First-principles data

When one impact of a neutral 25 eV Ar atom on hydroxylated monoclinic HfO2(-111) with 2.3 terminal OH and 2.3 bridging OH per nm², after 4.6 exchanges per nm² of OH for F (normal incidence, aimed 0.1 Å from the highest Hf atom, on a line passing 1.88 Å from an F 0.6 Å above the top and 0.10 Å from an Hf 0.4 Å below the top, slab at 0 K) is calculated with r2SCAN molecular dynamics (remark: the total energy wasn't well conserved; one trajectory, not a mean), the final kinetic energy E_k of the atoms left behind after a 391 fs simulation is 4.62 eV, the end-of-run PE gain (after 391 fs) is 6.20 eV and the energy transferred to the surrounding solid, modelled by damping, over the full 391 fs trajectory is 3.91 eV. We ran r2SCAN molecular dynamics on one impact of a neutral 25 eV F atom on free-standing SLG (normal incidence, aim line 1.10 Å off one topmost C and 1.11 Å off a second topmost C, 0 K) (remark: one trajectory, not a mean) and found that its final kinetic energy E_k of the atoms left behind after a 185 fs simulation is 8.39 eV, its end-of-run PE gain (after 185 fs) is 10.57 eV and its energy transferred to the surrounding solid, modelled by damping, over the full 185 fs trajectory is 2.76 eV.